First-principles data

ScInGa2O6 (R3), (0001) biaxial strain, ε = +2%; MACE-MPA-0+D3(BJ) (machine-learned potential); volume: 11 Å³ per atom